Computed values

DFT-r2SCAN run on Ca3Rh2Zn (R-3c) finished: number of 4d electrons per rhodium atom in filled states = 9.0, occupied Rh 4d band center relative to the Fermi level = -1.83 eV, number of 3d electrons per zinc atom in filled states = 10, occupied Zn 3d band center relative to the Fermi level = -7.30 eV
r²SCAN+rVV10 run on HgGaSeCl (P3m1) finished: number of 5d electrons per mercury atom in filled states = 10, barycentre of the filled part of the Hg 5d band referenced to the valence band edge E_v = -4.81 eV, number of 4s electrons per gallium atom in filled states = 1.0, barycentre of the filled part of the Ga 4s band referenced to the valence band edge E_v = -8.30 eV, number of 4p electrons per gallium atom in filled states = 1.7, number of 4p electrons per selenium atom in filled states = 4.4
DFT-r2SCAN run on GdMnGe (Pnma) finished: bare conduction-electron plasma energy E_p = 0.97 eV, smallest principal Drude plasma energy ħω_p = 0.50 eV, lowest plasmon energy ħω_pl = 15.03 eV, solar absorptivity of the opaque material = 51 %, fraction of daylight transmitted by a 10-nm-thick film = 26 %, width of the energy range where the principal components of Re ε differ in sign = 0.00 eV
DFT-r2SCAN run on Gd(IO3)3 (P21/c) finished: site-resolved magnetic moment (Gd) = 6.86 μ_B
DFT-r2SCAN run on Pt8Cu2Sb (C2/m) finished: small-sphere absorption in water over the 400–700 nm range = 15 μm²/μm³, small-sphere absorption in water over the 700–1350 nm range = 3.3 μm²/μm³
DFT-HSE06 run on CsRb2UCl6 (P21/c) finished: theoretical bandgap energy = 2.9 eV
r²SCAN+rVV10 run on Ba3SbO (Pm-3m) finished: mean Bader effective charge Q_B of Ba = 1.16 e, mean Bader effective charge Q_B of Sb = -1.98 e, mean Bader effective charge Q_B of O = -1.50 e
DFT-r2SCAN run on LaRu2AlC (Cmcm) finished: theoretical bandgap energy = 0.0 eV
DFT-r2SCAN run on Mg5GaAl2 (Cmcm) finished: electronic DOS at the Fermi energy = 0.41 per eV per atom
DFT-r2SCAN run on La3Mg2Ag (P4/mmm) finished: electronic DOS at the Fermi energy = 0.79 per eV per atom
DFT-r2SCAN run on ZrPtZn5 (P4/mmm) finished: modulus of rigidity (G) = 49.5 GPa, elastic modulus (E) = 130 GPa, Poisson's ratio = 0.31, ρ = 8.74 g/cm^3, modulus of hydrostatic compression = 113 GPa, universal anisotropy = 2.4
r²SCAN+rVV10 run on RbYMgBr6 (P-31c) finished: theoretical bandgap energy = 4.8 eV